First-principles data

r²SCAN predicts that wurtzite ZnO with Ga on 8.33% of the cation sites and compensating vacancies on 4.17% of the cation sites (stress-free, one quasi-random Zn42Ga4O48 cell, uniform polarization reversal through the layered hexagonal structure) (remark: not checked against measurements) has an energy barrier to polarisation reversal, ΔE_b of 92.7 meV per formula unit and an energy of the switched state relative to the initial state, with the dopant sites unchanged of 1.1 meV per formula unit.
GGA-PBEsol gives polar orthorhombic Hf0.5Zr0.5O2 with Ce substituting for 12.5% of the cations (uniform cation-plane-crossing switching path through Pbcm (oxygen crosses), (111) film, ε_biax = 0%, one quasirandom Hf14Zr14Ce4O64 cell) (remark: not checked against measurements) an energy barrier to polarisation reversal, ΔE_b of 152.3 meV per formula unit, an energy of the switched state relative to the initial state, with the dopant sites unchanged of 0.1 meV per formula unit and a switched charge density along c divided by two (P_s) of 71.1 μC cm⁻².
LDA predicts that wurtzite Al0.67Sc0.33N carrying Zn on the cation sublattice at 4.17% site occupancy and O on the anion sublattice at 4.17% site occupancy (0 GPa, one Al30Sc16Zn2N46O2 quasirandom supercell, spatially uniform +P to −P switching through P6_3/mmc) (remark: not checked against measurements) has an energy barrier to polarisation reversal, ΔE_b of 54.2 meV per formula unit and an energy of the switched state relative to the initial state, with the dopant sites unchanged of 8.8 meV per formula unit.
r²SCAN gives wurtzite Al0.75Sc0.25N carrying Si on the cation sublattice at 4.17% site occupancy and C on the anion sublattice at 4.17% site occupancy (0 GPa, one Al34Sc12Si2C2N46 quasirandom supercell, spatially uniform +P to −P switching through P6_3/mmc) (remark: not checked against measurements) an energy barrier to polarisation reversal, ΔE_b of 158.3 meV per formula unit, an energy of the switched state relative to the initial state, with the dopant sites unchanged of 42.4 meV per formula unit and a switched charge density along c divided by two (P_s) of 118.8 μC cm⁻².
HSE06 on r²SCAN+rVV10 geometries predicts that polar orthorhombic (Pca21) ZrO2 with V on 6.25% of the cation sites and N on 3.12% of the anion sites (stress-free, one quasi-random Zr30V2O62N2 cell, lowest unconstrained path found for polarization reversal in 32 formula units) (remark: not checked against measurements) has an energy barrier to polarisation reversal, ΔE_b of 20.0 meV per formula unit.
r²SCAN predicts that polar orthorhombic (Pca21) HfO2 with Sr on 6.25% of the cation sites and W on 6.25% of the cation sites (stress-free, one quasi-random Hf28Sr2W2O64 cell, uniform polarization reversal with the polar and spacer layers swapping roles) (remark: not checked against measurements; another path to the same state is lower) has an energy barrier to polarisation reversal, ΔE_b of 30.1 meV per formula unit.
GGA-PBEsol gives Al/H co-substituted polar orthorhombic HfO2, Al at 6.25% of the cation sublattice and H at 3.12% of the anion sublattice (zero pressure, single Hf30Al2O62H2 SQS realization, lowest switching path found with all atoms free to move independently, 32 f.u.) (remark: not checked against measurements) an energy barrier to polarisation reversal, ΔE_b of 58.8 meV per formula unit.
LDA predicts that wurtzite AlN with zirconium substituted on 6.25% of cation sites and a compensating cation-vacancy concentration of 2.08% of cation sites ((0001) thin film, in-plane biaxial strain +1%, one Al44Zr3N48 quasirandom supercell, homogeneous ferroelectric switching along the path through the planar h-BN-like configuration) (remark: not checked against measurements) has an energy barrier to polarisation reversal, ΔE_b of 230.1 meV per formula unit, an energy of the switched state relative to the initial state, with the dopant sites unchanged of 0.1 meV per formula unit and a switched charge density along c divided by two (P_s) of 120.3 μC cm⁻².